Calculations on NbMoPt6 (space group P-6m2) with WC (remark: doubtful: it includes the strain energy of another functional's geometry) yield an enthalpy of formation of -0.46 eV atom⁻¹.